{"compound": "LuLi3Ag2", "space_group": "C2/m", "method": "PET-OMAD-S (machine-learned potential)", "remark": "doubtful: the cell and its end members may not have kept one structure", "mixing enthalpy with respect to C2/m LuAg5 and C2/m LuLi5 [meV atom⁻¹]": -154.2}
{"compound": "AgLi4Lu", "space_group": "P6/mmm", "method": "AM05", "remark": "doubtful: it includes the strain energy of another functional's geometry", "mixing enthalpy with respect to C2/m LuAg5 and C2/m LuLi5 [meV atom⁻¹]": -29.18}